tetragonal manganese silicide (Mn₃Si₄) (No. 139) | HSE06 (remark: without LO-TO splitting) | highest zone-center phonon 526 cm⁻¹
tetragonal intermetallic Y₃Ag₂Ga (No. 123) | PBEsol | lowest optical phonon at the zone centre (negative if imaginary) 67.57 cm⁻¹
YScZnAg (F-43m) | HSE06 | calculated band gap 0.00 eV
In2GaAl2As5 (I-4m2) | optB86b-vdW (remark: doubtful: it includes the strain energy of another functional's geometry) | formation energy -0.31 eV per atom